Computed values

With r²SCAN, of the electrons alone, at long wavelengths, we obtain for Be3 O13 P4 in P1 a real part of the refractive index of 1.526 and a birefringence of 0.016.